{"compound": "reaction 3 MoO2Br2(g) → Mo(s) + 2 MoOBr3(g) + 2 O2(g)", "method": "optB88-vdW//rev-vdW-DF2", "remark": "this method missed its lab check, putting depositions too far uphill", "electronic reaction energy ΔE_r [eV]": 10.40, "reaction free energy at 200 °C with each gas at 1 bar [eV]": 9.49, "reaction free energy at 300 °C with each gas at 1 bar [eV]": 9.31, "reaction free energy at 400 °C with each gas at 1 bar [eV]": 9.13}
{"compound": "the reaction Ru(cymene)(tmm)(g) + 14 (CH3)2NNH2(g) → Ru(s) + 14 CH3NCH2(g) + 14 HCN(g) + 24 H2(g)", "system": "cymene: p-cymene, tmm: trimethylenemethane", "method": "rev-vdW-DF2", "remark": "this method missed its lab check, putting depositions too far uphill", "electronic reaction energy ΔE_r [eV]": 26.58, "reaction free energy at 200 °C with each gas at 1 bar [eV]": -6.05, "reaction free energy at 300 °C with each gas at 1 bar [eV]": -11.40, "reaction free energy at 400 °C with each gas at 1 bar [eV]": -16.83}